Simulation summary

[hybrid DFT (HSE06)] Na₂Tl₃Br₅, (100) slab, roughly 13 angstroms thick, using the ordered phase's crystallographic axes, outermost thallium atoms replaced by cesium: E_vac − E_CBM = 1.2 eV
[hybrid DFT (HSE06)] NbRhAu (100) surface (I4mm), thickness t = 8.4 Å: calculated energy band gap = 0.0 eV
[DFT (r2SCAN)] Ir₃Co₄Pt (110) surface (P4mm), thickness t = 3.7 Å: net spin moment = 1.5 Bohr magnetons per atom
[DFT-LDA] wolframite-type indium orthovanadate, tungsten atom occupying a vanadium lattice site, 1 in every 4 substituted: total spin moment per cell = 0.997 μB, max. atomic spin moment m_s = 0.338 μB
[DFT (r2SCAN)] ordered Mg₁.₅Zn₀.₅In (P4/mmm): mean density of states in a window of roughly ±0.4 eV centred on E_F = 0.366 states/eV per atom
[PET-MAD-S 1.6 (machine-learned potential)] In3GaN4 (R-3m), (11-20) surface, 8.0 Å film: surface energy = 1.7 J/m^2
[r2SCAN+rVV10] ZnAl2O4 spinel (Fd-3m), Ca substituting for Zn, 1 in 8: calculated widest band gap in the vicinity of the Fermi level = 4.804 eV, calculated HOMO-LUMO gap = 4.804 eV
[PBEsol+DMFT] Zr₄RuAlC₂ (11-20) surface (P-6m2), thickness t = 6.5 Å: largest paramagnetic-state d-shell local moment at long times = 0.116 μB, max. instantaneous d moment = 1.530 μB, quasi-particle mass in units of the bare band mass = 1.030